Calculated properties

compound & case & functional & remark & result \\
\hline
α-cristobalite SiO2(101) with a surface fluorine density of 4.9 nm⁻² & etch step (*O)3SiF + CF2(g) → (*O)2SiF-CF2-*O (CF2 inserting into the Si-O back bond), 1.63 nm² cell & rev-vdW-DF2//r2SCAN+rVV10 & not checked against measurements & E_ads = E(surface + reactant) − E(surface) − E(reactant) -0.20 eV; reaction energy ΔE_r (product relative to isolated reactants) -0.65 eV \\
H/Si(001)-(2×1) with unrebonded SB-type steps & reaction Si2H6(g) + H* → SiH3* + SiH4(g) (exchange with a surface group; the molecule's Si atom gives one of its own H atoms to the leaving group, and takes the surface's) at a surface Si atom at a step's edge, 4.73 nm² cell & ωB97M-V//r2SCAN+rVV10 & not checked against measurements & adsorption energy before reaction, E(adsorbed) − E(separated) -0.39 eV; reaction energy from separated reactants to separated products -0.20 eV; energy change from separated reactants to products still adsorbed on the surface -0.47 eV; ΔE_des of the gaseous product 0.27 eV \\
2×1-reconstructed Si0.5Ge0.5(100) surface, one H per dimer atom & etch step Cl2(g) → Cl (on a further Ge) + Cl (on a further Si), with the surface's Si-Ge parted (the first reaction of Cl2 near the Si-Ge dimer bond of (*Ge)2(*GeH)SiH), at a site where one Ge atom starts bonded to H at 1.54, Si at 2.40, Si at 2.41, Si at 2.44 Å, 1.22 nm² cell & RPBE//r2SCAN+rVV10 & not checked against measurements; one random arrangement of the alloy & E_ads of the reactant prior to reaction (more negative = stronger binding) 0.10 eV; ΔE from the separated reactants to the product -2.41 eV \\